Simulation summary

Crystal  Space group  System  Method  Remark  Result
pristine Cu(111)  -  I atom (bonded to 3 Cu of the surface; one of 3 alike) of reacted SbI3 (split into Sb (on Cu) and 3 × I (on Cu)), adsorbed at a surface density of 1.14 × 10¹⁴ per cm²  r2SCAN on r2SCAN+rVV10 geometries  other products may be lower  Bader atomic charge q(I) in the electronic ground state -0.30 e; net Bader charge of the core-ionized iodine atom, core-hole charge included 0.06 e; extra electrons in the adsorbate's Bader volumes with the core hole relative to the ground state (overestimate of charge transfer) 0.76
IrO2  P4_2/mnm  one I atom captured by the Ir monovacancy, iodine with 6 O in its first coordination shell  DFT-r2SCAN  -  Bader charge on I 2.60 e; QTAIM atomic basin volume of I 12.6 Å^3